First-principles data

r²SCAN ΔSCF gives a Ga atom (neighbours O at 1.84, 1.85 and 1.86 Å; H at 1.58 Å; nearest metal Ga at 3.00 Å; 1.58 Å from the defect) at interstitial H (charge -1; as H on metal; nearest metals Ga at 1.6 Å, Zn at 1.9 Å, Ga at 3.0 Å, Ga at 3.2 Å and Ga at 3.2 Å) in amorphous Ga-Zn-O with Ga:Zn = 5:1 (remark: not checked against measurements; a learned potential made the glass; usually not the lowest form at this charge; without the cell's charged background, about 0.2 eV higher per unit of positive charge) a core-level Ga 2p binding-energy shift (relative to its element's mean in the defect-free film) of 0.27 eV.
r²SCAN ΔSCF gives a Ga atom (neighbours O at 1.82, 1.83, 1.85 and 1.87 Å; nearest metal Ga at 3.03 Å) in amorphous In-Ga-O with In:Ga = 1:5 (no defects, quench #4) (remark: not checked against measurements; a learned potential made the glass) a core-level Ga 2p binding-energy shift (relative to its element's mean in the defect-free film) of -0.01 eV.
r²SCAN ΔSCF gives a Ga atom (with a share of the trapped electrons; neighbours O at 1.95, 2.01, 2.03 and 2.07 Å; nearest metal Ga at 2.54 Å; 1.68 Å from the defect) at an O vacancy (charge 0; the missing O was bonded to 2 Ga; nearest metals Ga at 1.7 Å, Ga at 1.7 Å, Zn at 2.7 Å, Ga at 2.9 Å and Zn at 3.1 Å) in a-In–Ga–Zn–O with cation ratio In:Ga:Zn = 1:4:1 (remark: not checked against measurements; a learned potential made the glass) a core-level Ga 2p binding-energy shift (relative to its element's mean in the defect-free film) of -0.25 eV.
HSE06 ΔSCF on r²SCAN geometries predicts that a Ga atom (neighbours O at 1.83, 1.85 and 1.95 Å; H at 1.52 Å; nearest metal Ga at 2.72 Å; 1.52 Å from the defect) at an O vacancy holding two H (charge 0; as two H on metals; the missing O was bonded to 3 Ga; nearest metals Ga at 1.8 Å, Ga at 2.1 Å, Ga at 2.2 Å, Zn at 3.4 Å and Ga at 3.5 Å) in amorphous Ga-Zn oxide (Ga:Zn = 2:1) (remark: not checked against measurements; a learned potential made the glass) has a core-level Ga 2p binding-energy shift (relative to its element's mean in the defect-free film) of -0.47 eV.